Simulation summary

the gas-phase dissociative ionization e⁻ + TaHCl → TaH⁺ + Cl + 2 e⁻ / PBE0-D3(BJ)//ωB97X-D3(BJ) (remark: not checked against measurements; a ground state's spin is unsure) / 0 K thermochemical threshold energy: 12.12 eV
monoclinic ZrO2, space group P21/c, doped with lead (9.38% of cation sites) and containing 4.69% compensating oxygen vacancies, stress-free, Zr29Pb3O61 SQS supercell, one configuration / DFT (LDA) (remark: not checked against measurements) / energy referenced to the polar Pca21 structure: -5.4 meV per formula unit
La,Al-codoped polar orthorhombic (Pca2_1) ZrO2 with La on 3.12% and Al on 3.12% of the cation sites and compensating vacancies on 1.56% of the O sites, stress-free, Zr30LaAlO63 SQS supercell, one configuration / DFT-PBEsol (remark: not checked against measurements) / orientationally averaged ε∞: 5.46
(101) face of alpha-cristobalite SiO2 carrying 4.9 hydroxyls per square nanometre as single silanols, Cl atom (in Cl4W; bonded to W; Cl-W 2.25 Å; one of 2 alike) of the adsorbed product of the step O-H* + WCl5 → O-WCl4* + HCl, at a coverage of 0.61/nm² / r2SCAN ΔSCF on r2SCAN+rVV10 geometries (remark: not checked against measurements; the product may have lower forms) / initial-state contribution to the chlorine 2p3/2 chemical shift from chlorine bonded to hydrogen in HCl vapour: 0.67 eV